Computed values

We ran DFT (PBEsol) on a HoVO4(001) slab (I4_1/a, no. 88) (thickness t = 5.5 Å) and found that its ionization potential is 6.52 eV.
When the (110) surface of Ba2AuP (Fm-3m) (13.8 Å film) is calculated with HSE03, the ionization potential is 3.08 eV.
We ran HSE06@PBE on a Ga2AlPAs2(010) slab (Imm2, no. 44) (thickness t = 5.9 Å) and found that its ionization potential is 5.64 eV.
We ran r2SCAN meta-GGA on a SrSeO4(001) slab (I4_1/a, no. 88) (thickness t = 9.1 Å) and found that its ionization potential is 7.53 eV.
When the (100) surface of InAl4N5 (I-4) (3.5 Å film) is calculated with DFT-LDA, the ionization potential is 6.00 eV.
We ran r²SCAN+rVV10 on an In4AlN2As3(11-20) slab (R3m, no. 160) (thickness t = 7.8 Å) and found that its ionization potential is 5.23 eV.
When a GaAl2P2Sb(010) slab (Cm, no. 8) (thickness t = 6.0 Å) is calculated with optB86b-vdW, the ionization potential is 5.47 eV.
When an α-TeVO4(001) slab (thickness t = 12.1 Å) is calculated with HSE06 hybrid DFT, the ionization potential is 6.60 eV.
We ran r²SCAN+D3(BJ) on an A-type Y2O3(10-11) slab (thickness t = 22.1 Å) and found that its ionization potential is 1.89 eV.
When a Cs2KIrH6(110) slab (Fm-3m, no. 225) (thickness t = 12.4 Å) is calculated with HSE06 hybrid DFT, the ionization potential is 4.13 eV.
When a two-dimensional structure of Sn4TeS7 is calculated with SCAN+rVV10 (remark: doubtful), the ionization potential is 6.56 eV.
We ran DFT (PBEsol) on an Y2LuScO6(010) slab (P2_1/c, no. 14) (thickness t = 10.9 Å) and found that its ionization potential is 5.47 eV.
We ran r2SCAN meta-GGA on the (100) surface of GaAl4As3Sb2 (I-4m2) (6.2 Å film) and found that its ionization potential is 5.15 eV.
We ran DFT (PBEsol) on a KTaO3(11-20) slab (R-3, no. 148) (thickness t = 10.9 Å) and found that its ionization potential is 6.54 eV.
We ran r2SCAN meta-GGA on a HgZnSeTe(010) slab (Pmn2_1, no. 31) (thickness t = 8.7 Å) and found that its ionization potential is 5.21 eV.
When a two-dimensional structure of Sn2S3Se (P-1, no. 2) (1 layer thick) is calculated with r²SCAN+rVV10, the ionization potential is 6.82 eV.
We ran r2SCAN meta-GGA on a CdPo(110) slab (F-43m, no. 216) (thickness t = 9.5 Å) and found that its ionization potential is 5.11 eV.
We ran r2SCAN meta-GGA on a HgZn4S3Te2(010) slab (Cm, no. 8) (thickness t = 8.1 Å) and found that its ionization potential is 5.84 eV.
We ran DFT-LDA on a CdZn4S2Te3(11-20) slab (R3m, no. 160) (thickness t = 8.3 Å) and found that its ionization potential is 5.67 eV.
We ran sX-LDA on a FrAsSe3(100) slab (P2_1, no. 4) (thickness t = 19.8 Å) and found that its ionization potential is 4.44 eV.
When a NiTeO4(110) slab (Imma, no. 74) (thickness t = 4.3 Å) is calculated with HISS (remark: not the ground state), the ionization potential is 8.16 eV.
We ran r²SCAN+rVV10 on a two-dimensional structure of Sn2PtSe6 (C2/m, no. 12) (number of layers: 2) and found that its ionization potential is 5.94 eV.
When the (100) surface of KAuTe2 (P4/mbm) (4.0 Å film) is calculated with SCAN+rVV10, the ionization potential is 5.14 eV.
We ran vdW-DF2 on an IrAlF6(10-10) slab (R-3, no. 148) (thickness t = 4.3 Å) and found that its ionization potential is 7.54 eV.